| Crystal | Case | Method | Remark | log10 of the uptake rate ratio of W(110) to SiO<sub>2</sub> at 150 °C | log10 of the uptake rate ratio of W(110) to SiO<sub>2</sub> at 250 °C | log10 of the uptake rate ratio of W(110) to SiO<sub>2</sub> at 350 °C |
|---|---|---|---|---|---|---|
| bare W(110) versus amorphous SiO2 with 4.1 OH per nm² | initial uptake of tetrakis(ethylmethylamido)hafnium after the inhibitor bis(dimethylamino)dimethylsilane (100 Pa; a layer with a one-molecule gap in each cell wherever it stays), precursor at 10 Pa | transition-state theory on optB88-vdW//r2SCAN+rVV10 (no better than guessing on published processes) | r2SCAN+rVV10 missed its lab check on sticking probabilities; first steps on ideal surfaces, not a film's selectivity; one patch of a glass that a learned potential made; the slab has a lower form; this approach missed its lab check on selectivity; uptake on SiO2 may be too high | 0.0 | 0.0 | 0.1 |